TiCu4Al3 [P4/mmm] / N12 / formation energy from the elements -0.20 eV/atom